We ran r²SCAN on TlCuZrS3 [Cmcm] and found that its volume is 21.7 Å3/atom.